Sc<sub>2</sub>InS [R3m, #160]
functional: DFT-LDA
mean atomic volume: 20 Å^3/atom